the aqueous cleavage of the Si-Br bond of SiH(SiH3)2-Br (a cluster model of silicon after a halogen's etch) by OH⁻, 3 further explicit waters, etchant at 1 mol/L, direct path with no adduct by ωB97M-V/SMD//B3LYP-D4 (remark: this method missed its lab check; no saddle was found, so a constrained structure stands in for it) -> Gibbs energy of the transition state relative to the separated reactants (Si-O forms, Si-Br breaks and H transfer, 25 °C) 34.5 kJ/mol
aqueous oxidation of the Ge-Ge bond of GeH3-GeH3 (a cluster model of germanium) by H2O2, oxidation in a single elementary step, 1 molar etchant, 3 more waters included explicitly by ωB97M-V/C-PCM//B3LYP-D4 (remark: this method missed its lab check; probably too high, as this functional overestimates saddles with a long O-O bond) -> Gibbs energy of the transition state relative to the separated reactants (2 Ge-O bonds form, Ge-Ge breaks, O-O breaks and 4 H transfers, 25 °C) 182.9 kJ/mol